Within ωB97X-D3(BJ), gaseous GeF3Br⁻ (doublet, anion of: bromotrifluorogermane) is found to have a shortest distance from the central germanium atom to a ligand fluorine atom of 1.768 Å, a longest center-to-ligand Ge–F distance of 1.811 Å, a Ge–Br separation of 2.599 Å, a smallest Br–Ge–F bond angle of 98 deg, a largest angle subtended at Ge by Br and F of 156 deg and a smallest ∠(F–Ge–F) of 97 deg.